BaNi2Si [P63/mmc] | PBEsol | calculated band gap: 0.0 eV
Ba2MnGa2O6 [R-3m] | HSE06 | calculated band gap: 0.6 eV
Sc4FeAl3 [P4/mmm], +1.6% biaxial strain in the (001) plane | r2SCAN | calculated band gap: 0.0 eV
InPd6Te [P4/mmm], +2% uniaxial strain along [110] | HSE06 | calculated band gap: 0.0 eV
Sn3SiC [Ima2], at 1 GPa | MS0 | calculated band gap: 0.0 eV
YDS (Y2Si2O7) [Fd-3m], under uniaxial strain of +1% in the [110] direction, other dimensions fixed | HSE12s | calculated band gap: 7.0 eV
silver disilicate (Ag6Si2O7) [P2/c] | optB88-vdW | calculated band gap: 0.3 eV
Mo2IrO6 [P-3m1], at 2.5 gigapascals | r2SCAN (remark: not the ground state) | calculated band gap: 0.0 eV
CaPdO3 [P63mc] | Hartree-Fock | calculated band gap: 12.1 eV
Y9Al3SO2 [P-3m1], +1.5% uniaxial strain along [0001], other dimensions held | HSE06 | calculated band gap: 0.0 eV
CsVCl3 [P63/mmc] | M06-SX (remark: doubtful: the run may have ended in a false, metastable or unconverged electronic or spin state) | calculated band gap: 0.0 eV
C15H30InN3O3S3 [P-1], at 1.5 GPa | rVV10 | calculated band gap: 3.2 eV
Ga2Al5P7 [R3m] | PBEsol | calculated band gap: 1.4 eV
NbW3Se7Te [P3m1], under uniaxial strain of +3% in the [1-100] direction, other dimensions fixed | GFN1-xTB (tight binding) | calculated band gap: 0.0 eV
Ge2SnSiO8 [Pmmm] | PBEsol | calculated band gap: 1.5 eV
Pb2Lu2O5 [P4/mmm] | PBEsol | calculated band gap: 0.4 eV
Ba3SnTe3S [Cm] | HSE06 | calculated band gap: 1.8 eV
IrRh3Al12 [Imm2], +1.8% shear strain between [100] and [001] | BLYP | calculated band gap: 0.0 eV
CoZr4N5 [I4/m], spins ferromagnetic | rev-vdW-DF2 | calculated band gap: 0.0 eV
WCo7 [Fm-3m], -1% biaxial strain in the (001) plane | HSE06 | calculated band gap: 0.0 eV
La2Rh3Ag [R-3m] | HSE06 | calculated band gap: 0.0 eV
Sm4SbSe3 [I4/mmm], -1% equibiaxial strain in (001) | HISS | calculated band gap: 0.0 eV
TiSiC2 [P63mc] | LDA | calculated band gap: 1.1 eV
CrRh2 [Cm] | HSE06 | calculated band gap: 0.0 eV
In2Sc3AlN6 [Pm] | HSE06 | calculated band gap: 2.4 eV
Ca2H3Br [P-3m1], +0.8% strain applied along the [0001] axis | HLE17 | calculated band gap: 2.7 eV
ZrRhPdCo [Pmmm] | WC | calculated band gap: 0.0 eV
Bi3InS6 [R-3m], R-3m order with 0% unlike pairs | PBEsol+D3(BJ) | calculated band gap: 0.3 eV
MgHg2STe2 [Cm], at 0.5 gigapascals | RS-DDH | calculated band gap: 0.8 eV
Mn2CN2O2 [C2/m] | PBEsol+DMFT | calculated band gap: 0.0 eV
PdNb2Se6 [C2/m], -0.75% equibiaxial strain in (100) | r2SCAN+D3(BJ) | calculated band gap: 0.0 eV
scheelite-type barium tungsten oxide [I41/a] | evGW0@r2SCAN | calculated band gap: 7.5 eV